Simulation summary

crystal & case & functional & remark & result \\
\hline
aqueous-phase reaction between SiF3(SiH2PH2) and H2O forming SiF3(OH) and SiH3(PH2) & undissociated solutes at 1 mol L⁻¹ in pure water, no explicit solvent molecules & ωB97M-V/C-PCM//B3LYP-D4 & checked against only a few measurements & G(products) − G(reactants) at 25 °C -123.5 kJ mol⁻¹ \\
aqueous-phase reaction between H2O2 and Ge(GeH3)2(OGeH3)2 forming H2O and Ge(GeH3)(OGeH3)3 & undissociated solutes at 1 mol L⁻¹ in pure water, no explicit solvent molecules & ωB97M-V/SMD//B3LYP-D4 & checked against only a few measurements & G(products) − G(reactants) at 25 °C -379.2 kJ mol⁻¹; electronic energy of reaction -397.9 kJ mol⁻¹ \\
aqueous-phase reaction between HOCl and SiH(OH)(SiH3)2 forming HCl and SiH(OH)(SiH3)(OSiH3) & undissociated solutes at 1 mol L⁻¹ in pure water, no explicit solvent molecules & ωB97M-V/C-PCM//B3LYP-D4 & checked against only a few measurements & G(products) − G(reactants) at 25 °C -447.4 kJ mol⁻¹ \\
the aqueous reaction H3PO4 + SiF2(OH)(CH2SiH3) → SiH3(CH3) + SiF2(OH)(OP(O)(OH)2) & undissociated molecules at 1 mol/L in pure water, no explicit solvent & ωB97M-V/SMD//B3LYP-D4 & checked against only a few measurements & G(products) − G(reactants) at 25 °C -67.0 kJ mol⁻¹; electronic energy of reaction -69.9 kJ mol⁻¹ \\
the aqueous reaction H2O + Si(OH)3(CH2F) → CH3F + Si(OH)4 & undissociated molecules at 1 mol/L in pure water, no explicit solvent & ωB97M-V/SMD//B3LYP-D4 & checked against only a few measurements & G(products) − G(reactants) at 25 °C -121.9 kJ mol⁻¹; electronic energy of reaction -113.1 kJ mol⁻¹ \\
aqueous-phase reaction between SiH(CH3)2(OSiH3) and HF forming SiHF(CH3)2 and SiH3(OH) & undissociated solutes at 1 mol L⁻¹ in pure water, no explicit solvent molecules & DLPNO-CCSD(T)/CBS//B3LYP-D4 plus ωB97M-V/SMD solvation & checked against only a few measurements; the continuum hydrates HF too weakly & G(products) − G(reactants) at 25 °C -30.9 kJ mol⁻¹ \\
aqueous process that converts H2O + In(OH)2(NHInF2(H2O))(H2O) to In(OH)2(NH2)(H2O) + InF2(OH)(H2O) & undissociated solutes at 1 mol L⁻¹ in pure water, no explicit solvent molecules & r2SCAN-D4/SMD//B3LYP-D4 & checked against only a few measurements & G(products) − G(reactants) at 25 °C 12.3 kJ mol⁻¹ \\
aqueous reaction HF + H12OSi6 (SMILES O[SiH]1[SiH2][SiH2][SiH2][SiH2][SiH2]1) → SiHF(OH)(SiH2SiH2SiH2SiH2SiH3) & undissociated solutes at 1 mol L⁻¹ in pure water, no explicit solvent molecules & ωB97M-V/SMD//B3LYP-D4 & checked against only a few measurements; the continuum hydrates HF too weakly & G(products) − G(reactants) at 25 °C -112.0 kJ mol⁻¹; electronic energy of reaction -145.0 kJ mol⁻¹ \\
aqueous-phase reaction between SiHF2(SiH3) and S(O)2(OH)(OOH) forming SiHF2(OSiH3) and H2SO4 & undissociated solutes at 1 mol L⁻¹ in pure water, no explicit solvent molecules & DLPNO-CCSD(T)/CBS//B3LYP-D4 plus ωB97M-V/SMD solvation & checked against only a few measurements & G(products) − G(reactants) at 25 °C -583.8 kJ mol⁻¹ \\
aqueous reaction HF + C6H5F3Si (SMILES F[Si](F)(F)c1ccccc1) → SiF4 + C6H6 (SMILES c1ccccc1) & undissociated solutes at 1 mol L⁻¹ in pure water, no explicit solvent molecules & ωB97M-V/SMD//B3LYP-D4 & checked against only a few measurements; the continuum hydrates HF too weakly & G(products) − G(reactants) at 25 °C -112.1 kJ mol⁻¹; electronic energy of reaction -108.5 kJ mol⁻¹ \\
reaction of Zr(OH)3(OZrF2(OH)) with H2O2 in water to yield ZrF2(OH)(OOH) and Zr(OH)4 & undissociated solutes at 1 mol L⁻¹ in pure water, no explicit solvent molecules & ωB97M-V/SMD//B3LYP-D4 & checked against only a few measurements & G(products) − G(reactants) at 25 °C 2.7 kJ mol⁻¹; electronic energy of reaction 22.3 kJ mol⁻¹ \\
aqueous-phase reaction between H2O and Cd(OH)(SH)(H2O)2 forming H2S and Cd(OH)2(H2O)2 & undissociated solutes at 1 mol L⁻¹ in pure water, no explicit solvent molecules & ωB97M-V/SMD//B3LYP-D4 & checked against only a few measurements & G(products) − G(reactants) at 25 °C 68.5 kJ mol⁻¹; electronic energy of reaction 89.6 kJ mol⁻¹ \\
aqueous-phase reaction between SiH2(CH3)2 and HF forming SiHF(CH3)2 and H2 & undissociated solutes at 1 mol L⁻¹ in pure water, no explicit solvent molecules & r2SCAN-D4/SMD//B3LYP-D4 & checked against only a few measurements; the continuum hydrates HF too weakly & G(products) − G(reactants) at 25 °C -119.5 kJ mol⁻¹ \\
aqueous-phase reaction between CH3C(O)OOH and Si(OH)2(CH3)(OSiH3) forming CH3COOH and Si(OH)2(OCH3)(OSiH3) & undissociated solutes at 1 mol L⁻¹ in pure water, no explicit solvent molecules & DLPNO-CCSD(T)/CBS//B3LYP-D4 plus ωB97M-V/SMD solvation & checked against only a few measurements & G(products) − G(reactants) at 25 °C -337.2 kJ mol⁻¹ \\
the aqueous reaction HF + B(NH2)2(NHB(NH2)2) → BF(NH2)2 + B(NH2)3 & undissociated molecules at 1 mol/L in pure water, no explicit solvent & r2SCAN-D4/SMD//B3LYP-D4 & checked against only a few measurements; the continuum hydrates HF too weakly & G(products) − G(reactants) at 25 °C -73.5 kJ mol⁻¹ \\
aqueous-phase reaction between H2O and Si(OH)3(OGeF3) forming Si(OH)4 and GeF3(OH) & undissociated solutes at 1 mol L⁻¹ in pure water, no explicit solvent molecules & ωB97M-V/C-PCM//B3LYP-D4 & checked against only a few measurements & G(products) − G(reactants) at 25 °C -5.4 kJ mol⁻¹ \\
aqueous-phase reaction between S(O)2(OH)(OOH) and Si(OH)3(GeH3) forming H2SO4 and Si(OH)3(OGeH3) & undissociated solutes at 1 mol L⁻¹ in pure water, no explicit solvent molecules & LC-ωPBE-D3(BJ)/SMD//B3LYP-D4 & checked against only a few measurements & G(products) − G(reactants) at 25 °C -489.1 kJ mol⁻¹ \\
the aqueous reaction H2O + Hf(OH)3(NHHfF3) → Hf(OH)3(NH2) + HfF3(OH) & undissociated molecules at 1 mol/L in pure water, no explicit solvent & ωB97M-V/SMD//B3LYP-D4 & checked against only a few measurements & G(products) − G(reactants) at 25 °C -58.1 kJ mol⁻¹; electronic energy of reaction -32.0 kJ mol⁻¹ \\
aqueous reaction H2O + Ge(OH)(OGeOH) → Ge(OH)2 + Ge(OH)2 & undissociated solutes at 1 mol L⁻¹ in pure water, no explicit solvent molecules & LC-ωPBE-D3(BJ)/SMD//B3LYP-D4 & checked against only a few measurements & G(products) − G(reactants) at 25 °C -5.1 kJ mol⁻¹ \\
aqueous-phase reaction between CH3C(O)OOH and SiF3(AsH2) forming CH3COOH and SiF3(OAsH2) & undissociated solutes at 1 mol L⁻¹ in pure water, no explicit solvent molecules & ωB97M-V/SMD//B3LYP-D4 & checked against only a few measurements & G(products) − G(reactants) at 25 °C -393.7 kJ mol⁻¹; electronic energy of reaction -400.9 kJ mol⁻¹ \\
reaction of Sn(OH)3(OSnF2(OH)) with HF in water to yield SnF3(OH) and Sn(OH)4 & undissociated solutes at 1 mol L⁻¹ in pure water, no explicit solvent molecules & PBE0-D3(BJ)/SMD//B3LYP-D4 & checked against only a few measurements; the continuum hydrates HF too weakly & G(products) − G(reactants) at 25 °C -22.0 kJ mol⁻¹ \\
aqueous reaction H3PO4 + Zn(OH)(SH)(H2O)2 → Zn(OH)(OP(O)(OH)2)(H2O)2 + H2S & undissociated solutes at 1 mol L⁻¹ in pure water, no explicit solvent molecules & ωB97M-V/SMD//B3LYP-D4 & checked against only a few measurements & G(products) − G(reactants) at 25 °C -22.7 kJ mol⁻¹; electronic energy of reaction -35.9 kJ mol⁻¹ \\